Simulation summary

TASK on r2SCAN geometries predicts that bulk InSb (F-43m) in which 1.56% of the antimony sites are occupied by nitrogen (impurity density 2.3×10²⁰ cm⁻³) (without spin-orbit coupling, r2SCAN+rVV10 cell size and shape kept as before doping, periodically spaced neutral dopants) (remark: not checked against measurements) has a valence-band shift ΔE<sub>v</sub> relative to the undoped crystal, aligned at the host cores of -0.020 eV, a retained spectral weight at the valence band maximum (VBM) of 96 %, a VBM weight on N of 0.4 %, a conduction-band shift ΔE<sub>c</sub> relative to the undoped crystal, aligned at the host cores of -0.423 eV, a spectral weight P<sub>Km</sub>(k) of the conduction band edge state of 59 % and a N contribution to the conduction band minimum of 3.7 %.

HSE06 on r2SCAN geometries gives Mn-substituted 4H-SiC (P63mc, 6.25% of Si atoms replaced, dopant density 3.0×10²¹ cm⁻³) (neutral impurity under periodic boundary conditions, cubic-like (k) site surrounded by 4 C, site-symmetry group 3m, cell held at the undoped r2SCAN lattice, without spin-orbit coupling) (remark: not checked against measurements; another form is close in energy, and other methods may prefer it) a valence-band shift ΔE<sub>v</sub> relative to the undoped crystal, aligned at the host cores of -0.186 eV, a retained spectral weight at the valence band maximum (VBM) of 75 %, a VBM weight on Mn of 1.5 % and a VBM exchange splitting ΔE<sub>ex</sub> (minority − majority) of 0.023 eV.

HSE06 on r2SCAN geometries predicts that InSb (F-43m) with Y on 3.12% of the In sites (4.5×10²⁰ cm⁻³) (periodic array of neutral dopants, at the undoped r2SCAN+rVV10 lattice, no spin-orbit coupling) (remark: not checked against measurements) has a valence-band shift ΔE<sub>v</sub> relative to the undoped crystal, aligned at the host cores of -0.066 eV, a retained spectral weight at the valence band maximum (VBM) of 97 %, a VBM weight on Y of 2.1 %, a conduction-band shift ΔE<sub>c</sub> relative to the undoped crystal, aligned at the host cores of 0.078 eV, a spectral weight P<sub>Km</sub>(k) of the conduction band edge state of 92 % and an Y contribution to the conduction band minimum of 0.2 %.

TASK on r2SCAN geometries predicts that Zn-doped GaAlAs<sub>2</sub> (P-4m2, 6.25% of Ga sites substituted, 6.8×10²⁰ cm⁻³) (atomically ordered alloy, neutral dopants on a regular lattice, r2SCAN cell of the dopant-free crystal, SOC off) (remark: not checked against measurements) has a valence-band shift ΔE<sub>v</sub> relative to the undoped crystal, aligned at the host cores of 0.092 eV, a retained spectral weight at the valence band maximum (VBM) of 97 %, a VBM weight on Zn of 2.4 %, a conduction-band shift ΔE<sub>c</sub> relative to the undoped crystal, aligned at the host cores of 0.075 eV, a spectral weight P<sub>Km</sub>(k) of the conduction band edge state of 91 % and a Zn contribution to the conduction band minimum of 0.4 %.

HSE06 on r2SCAN geometries predicts that Ti-doped α-Ga<sub>2</sub>O<sub>3</sub> (R-3c) with 6.25% of the Ga sites substituted (2.6×10²¹ cm⁻³) (periodic neutral doping, host r2SCAN lattice, site symmetry 1, without spin-orbit coupling) (remark: not checked against measurements; another form is close in energy, and other methods may prefer it) has a valence-band shift ΔE<sub>v</sub> relative to the undoped crystal, aligned at the host cores of -0.045 eV, a retained spectral weight at the valence band maximum (VBM) of 95 %, a VBM weight on Ti of 0.3 %, a VBM exchange splitting ΔE<sub>ex</sub> (minority − majority) of 0.008 eV, a conduction-band shift ΔE<sub>c</sub> relative to the undoped crystal, aligned at the host cores of 0.214 eV and a spectral weight P<sub>Km</sub>(k) of the conduction band edge state of 95 %.

LAK on r2SCAN geometries predicts that AlSb (F-43m) with Ge on 3.12% of the Al sites (5.4×10²⁰ cm⁻³) (periodic array of neutral dopants, at the undoped r2SCAN+rVV10 lattice, no spin-orbit coupling) (remark: not checked against measurements) has a valence-band shift ΔE<sub>v</sub> relative to the undoped crystal, aligned at the host cores of -0.016 eV, a retained spectral weight at the valence band maximum (VBM) of 99 %, a VBM weight on Ge of 0.7 %, a VBM exchange splitting ΔE<sub>ex</sub> (minority − majority) of 0.013 eV, a conduction-band shift ΔE<sub>c</sub> relative to the undoped crystal, aligned at the host cores of 0.013 eV and a spectral weight P<sub>Km</sub>(k) of the conduction band edge state of 83 %.

LAK on r2SCAN geometries gives anatase TiO<sub>2</sub> (I41/amd) with Ta/(Ta+Ti) = 6.25% (1.8×10²¹ cm⁻³) (neutral dopants on a regular lattice, r2SCAN cell of the dopant-free crystal, SOC off) (remark: not checked against measurements) a valence-band shift ΔE<sub>v</sub> relative to the undoped crystal, aligned at the host cores of -0.121 eV, a retained spectral weight at the valence band maximum (VBM) of 99 %, a VBM weight on Ta of 0.2 %, a conduction-band shift ΔE<sub>c</sub> relative to the undoped crystal, aligned at the host cores of 0.024 eV, a spectral weight P<sub>Km</sub>(k) of the conduction band edge state of 99 % and a Ta contribution to the conduction band minimum of 3.1 %.

DFT (r2SCAN) gives bulk CdTe (F-43m) in which 3.12% of the tellurium sites are occupied by chlorine (impurity density 4.5×10²⁰ cm⁻³) (without spin-orbit coupling, r2SCAN+rVV10 cell size and shape kept as before doping, periodically spaced neutral dopants) (remark: not checked against measurements) a valence-band shift ΔE<sub>v</sub> relative to the undoped crystal, aligned at the host cores of -0.064 eV, a retained spectral weight at the valence band maximum (VBM) of 95 %, a VBM weight on Cl of 0.4 %, a conduction-band shift ΔE<sub>c</sub> relative to the undoped crystal, aligned at the host cores of -0.147 eV, a spectral weight P<sub>Km</sub>(k) of the conduction band edge state of 94 % and a Cl contribution to the conduction band minimum of 1.4 %.

LAK on r2SCAN geometries predicts that InSb (F-43m) with Sn on 3.12% of the Sb sites (4.5×10²⁰ cm⁻³) (periodic array of neutral dopants, at the undoped r2SCAN+rVV10 lattice, no spin-orbit coupling) (remark: not checked against measurements) has a valence-band shift ΔE<sub>v</sub> relative to the undoped crystal, aligned at the host cores of 0.096 eV, a retained spectral weight at the valence band maximum (VBM) of 95 %, a VBM weight on Sn of 4.7 %, a conduction-band shift ΔE<sub>c</sub> relative to the undoped crystal, aligned at the host cores of 0.063 eV, a spectral weight P<sub>Km</sub>(k) of the conduction band edge state of 98 % and a Sn contribution to the conduction band minimum of 1.1 %.

HSE06 on r2SCAN+rVV10 geometries gives γ-InSe (R3m) with Cl on 6.25% of the Se sites (1.1×10²¹ cm⁻³) (bulk layered crystal, periodic array of neutral dopants, site beside 3 In (in its layer's upper half, along z), at the undoped r2SCAN+rVV10 lattice, no spin-orbit coupling) (remark: not checked against measurements) a valence-band shift ΔE<sub>v</sub> relative to the undoped crystal, aligned at the host cores of -0.137 eV, a retained spectral weight at the valence band maximum (VBM) of 93 % and a VBM weight on Cl of 2.6 %.

HSE06 on r2SCAN geometries predicts that rutile-phase GeO<sub>2</sub> (space group P42/mnm) with 6.25% of the Ge atoms replaced by Ta (2.2×10²¹ cm⁻³) (neutral dopants on a regular lattice, r2SCAN cell of the dopant-free crystal, SOC off) (remark: not checked against measurements) has a valence-band shift ΔE<sub>v</sub> relative to the undoped crystal, aligned at the host cores of -0.024 eV, a retained spectral weight at the valence band maximum (VBM) of 99 %, a VBM weight on Ta of 0.1 %, a VBM exchange splitting ΔE<sub>ex</sub> (minority − majority) of -0.004 eV, a conduction-band shift ΔE<sub>c</sub> relative to the undoped crystal, aligned at the host cores of 0.281 eV and a spectral weight P<sub>Km</sub>(k) of the conduction band edge state of 91 %.

HSE06 on r2SCAN geometries gives BAs (F-43m) with Ge on 3.12% of the As sites (1.1×10²¹ cm⁻³) (periodic array of neutral dopants, at the undoped r2SCAN lattice, no spin-orbit coupling) (remark: not checked against measurements) a valence-band shift ΔE<sub>v</sub> relative to the undoped crystal, aligned at the host cores of 0.176 eV, a retained spectral weight at the valence band maximum (VBM) of 97 %, a VBM weight on Ge of 4.0 %, a conduction-band shift ΔE<sub>c</sub> relative to the undoped crystal, aligned at the host cores of 0.075 eV, a spectral weight P<sub>Km</sub>(k) of the conduction band edge state of 99 % and a Ge contribution to the conduction band minimum of 1.1 %.